Simulation summary

Compound; Space group; Theory; Result
AgMo6Se8 Chevrel phase; -; r²SCAN; "shortest Mo–Se bond length 2.54 angstrom; shortest Ag–Se bond length 2.55 angstrom"
Br9Rb3Ti2; Cmc21, orthorhombic; r2SCAN+U+rVV10; "shortest Ti–Br bond length 2.48 angstrom; shortest Rb–Br bond length 3.58 angstrom"